DFT results

## diffusion of the pair of substitutional S and a vacancy on Al sites along the Σ5 (310)[001] symmetric tilt grain boundary in CsCl-type IrAl
RPBE results
remark: not checked against measurements
segregation energy relative to the same defect in bulk IrAl (negative = favourable): -1.88 eV